Simulation summary

intermetallic Nb₂PtPd₃ (space group Pmm2) by GGA-PBEsol => phonon-limited resistivity at 300 K 12.0 μΩ cm
Hf₂CS (space group R3m) by r²SCAN (remark: doubtful) => phonon-limited resistivity at 300 K 36.2 μΩ cm
HfV₃CN₂ (space group Imm2) by r²SCAN => phonon-limited resistivity at 300 K 101.2 μΩ cm
iridium zinc germanide (Ir₂ZnGe) (space group Fm3̄m), at the lattice parameters of Ni₂ZnGe by r²SCAN => phonon-limited resistivity at 300 K 6.7 μΩ cm